DFT results

At the DFT-PBEsol level, a (100)-oriented slab of ZnCu<sub>5</sub>Au<sub>4</sub> (about 13 Å thick (on the ordered crystal's own axes), with Ag for the outermost Au) shows a N(E) within ~0.2 eV of E<sub>F</sub> of 0.294 states/eV per atom.